Calculations on Sc<sub>2</sub>RuC<sub>2</sub> (P4/mbm, No. 127) with r2SCAN yield an elastic stiffness constant C<sub>11</sub> of 429 GPa, an elastic stiffness constant C<sub>12</sub> of 97.7 GPa, an elastic stiffness constant C<sub>13</sub> of 114 GPa, an elastic stiffness constant C<sub>33</sub> of 398 GPa, an elastic stiffness constant C<sub>44</sub> of 139 GPa and an elastic stiffness constant C<sub>66</sub> of 159 GPa. Calculations on Ba7Al(BO3)6 (R-3) with r2SCAN yield an elastic stiffness constant C<sub>15</sub> of -0.5 GPa. With r2SCAN+rVV10, we obtain for Na<sub>2</sub>Sn<sub>2</sub>S<sub>3</sub> (Cm, No. 8) an elastic stiffness constant C<sub>11</sub> of 51.4 GPa, an elastic stiffness constant C<sub>12</sub> of 15.8 GPa, an elastic stiffness constant C<sub>13</sub> of 16.1 GPa, an elastic stiffness constant C<sub>22</sub> of 55.6 GPa, an elastic stiffness constant C<sub>23</sub> of 13.6 GPa and an elastic stiffness constant C<sub>33</sub> of 37.7 GPa. With r2SCAN, we obtain for Pd<sub>8</sub>SnP<sub>2</sub> (C2/m, No. 12) an elastic stiffness constant C<sub>44</sub> of 36.8 GPa, an elastic stiffness constant C<sub>55</sub> of 49.4 GPa, an elastic stiffness constant C<sub>66</sub> of 16.7 GPa, an elastic stiffness constant C<sub>15</sub> of -11.0 GPa, an elastic stiffness constant C<sub>25</sub> of -7.3 GPa and an elastic stiffness constant C<sub>35</sub> of -9.8 GPa.